| Crystal | Space group | System | Theory | Cell volume per atom [Å3/atom] |
|---|---|---|---|---|
| BeZnTe2 | Pm | - | PET-MAD-S 1.6+D3(BJ) (machine-learned potential) | 25.1 |
| InGaAl2BP5 | Cm | - | r²SCAN | 19.4 |
| CrAu3 | Pm-3m | +2% biaxial strain in the (001) plane | GGA-PBEsol | 16.6 |
| Ca3YTe4 | Cmmm | - | rMS-RPBEl | 32.4 |